Crystal & Space group & Method & Principal EFG component V_zz at the Br site [×10²¹ V/m²] & Quadrupole asymmetry parameter for bromine & Br NQCC (absolute value) [MHz] & Highest nuclear quadrupole resonance frequency of bromine [MHz] \\
\hline
C8H5BrN4 & P21/c & r2SCAN+rVV10 & 77.3 & 0.12 & 577 & 289 \\